Computed values

Within r²SCAN on r²SCAN+rVV10 geometries, a vacancy of O at the 180° domain wall on (100) in polar orthorhombic (Pca21) ZrO2 (with the tetragonal pattern kept and the polar layers in register, charge +2, defect at (0.25, 0.75, 0.25) of the non-polar parent's cell, 3-fold O site, one defect per 51 Å² of wall, wall moving with oxygen staying in its cation tetrahedron) (remark: not checked against measurements; depends on the cell's width) is found to have a DW migration barrier, defect-free, same wall area of 0.182 eV.
carbon substituting for nitrogen at the 180-degree domain wall on (21-30) in wurtzite AlN (IDB* wall with kinks 2½ cells apart that move as it steps, under +4% biaxial strain transverse to the polar axis, one defect of charge -1 per 83 Å² of wall) was studied in LDA on r²SCAN+rVV10 geometries (remark: not checked against measurements), where its DW migration barrier, defect-free, same wall area equals 0.598 eV.
H⁺ attached to O at the 180° (110) DW in polar o-phase HfO$_2$ (Pca2_1) (with the tetragonal pattern reversed and the polar layers in register, charge +1, defect at (0.25, 0.75, 0.25) of the non-polar parent's cell, 3-fold O site, one defect per 73 Å² of wall, wall moving with oxygen crossing the cation plane) was studied in r²SCAN+rVV10 (remark: not checked against measurements; depends on the cell's width), where its DW migration barrier, defect-free, same wall area equals 0.264 eV.
Within r²SCAN on r²SCAN+rVV10 geometries, O in place of N at the 180° domain wall on (10-10) in wurtzite AlN (the zigzag inversion boundary IDB*, charge +1, one defect per 93 Å² of wall, wall moving held flat) (remark: not checked against measurements) is found to have a DW migration barrier, defect-free, same wall area of 3.110 eV.
Within LDA on r²SCAN+rVV10 geometries, V_O at the 180° domain wall parallel to (010) in the polar orthorhombic Pca2₁ phase of Hf$_{0.5}$Zr$_{0.5}$O$_2$ (DW with no tetragonal-mode reversal or polar-layer shift, alternating (001) cation planes, charge state +2, 4-coordinate O site at (0.25, 0.25, 0.25) of the nonpolar parent, 53 Å² of DW per defect, DW migration with O kept inside its cation tetrahedron) (remark: not checked against measurements) is found to have a DW migration barrier, defect-free, same wall area of 0.080 eV.
lithium substituting for zinc at the 180-degree domain wall on (21-30) in wurtzite ZnO (IDB*, kink density 1 per 2.5 cells, wall displacement via kink migration, charge -1, wall coverage one defect per 89 Å²) was studied in LDA on r²SCAN+rVV10 geometries (remark: not checked against measurements), where its DW migration barrier, defect-free, same wall area equals 0.524 eV.
Y substituting for Zr at the 180° domain wall on (010) in ferroelectric orthorhombic (Pca2_1) ZrO$_2$ (same tetragonal distortion in both domains, no polar-layer offset, q = -1, defect at nonpolar parent coordinates (0, 0, 0), 54 Å² of DW per defect, DW motion without O leaving its cation tetrahedron) was studied in r²SCAN on r²SCAN+rVV10 geometries (remark: not checked against measurements), where its DW migration barrier, defect-free, same wall area equals 0.056 eV.
Sc substituting for Hf at the 180° domain wall on (010) in ferroelectric orthorhombic (Pca2_1) Hf$_{0.5}$Zr$_{0.5}$O$_2$ (Pbca-like wall with tetragonal mode reversed and polar layers in registry, layered cation order along c, q = -1, defect at (0, 0, 0) in the nonpolar parent cell, one defect per 53 Å² of wall, wall motion with O passing through the cation plane) was studied in HSE06 on r²SCAN+rVV10 geometries (remark: not checked against measurements), where its DW migration barrier, defect-free, same wall area equals 0.849 eV.